With DFT-HSE06, we obtain for K3Cu2InF9 (space group #12) a theoretical band gap in one spin channel of 3.48 eV.
With DFT-r2SCAN, we obtain for Rb2PbPuO6 (space group #166) a magnetic moment per atom of 0.00 μB/atom.